First-principles data

Fe7GaAl4 (P-3m1) was studied in GGA-PBEsol (remark: without LO-TO splitting), where its top optical phonon equals 389 cm⁻¹.

Within HSE, the (110) surface of aluminum niobium oxide AlNbO₄ (#109) (9.1 Å film) is found to have a mean distance to the nearest neighbour of 1.847 Å, a distance between the film's outermost nuclei of 8.764 Å and a shortest distance between two atoms of 1.814 Å.

Cl replacing Se (site 2 of 2) in ordered PbS₀.₃₇₅Se₀.₅Te₀.₁₂₅ (#123) (1 in 8) was studied in MS1 (remark: doubtful), where its net spin moment of the cell equals 0.126 μB and its largest spin moment on one atom equals 0.018 μB.

the tantalum nickel silicide TaNiSi (#189) was studied in SevenNet-l3i5 (machine-learned potential), where its elastic constant C44 equals 96.37 GPa, its Poisson's ratio (Hill average) equals 0.358, its longitudinal speed of sound in a polycrystal equals 5.115 km/s, its transverse speed of sound in a polycrystal equals 2.404 km/s and its elastic Debye temperature equals 337.8 K.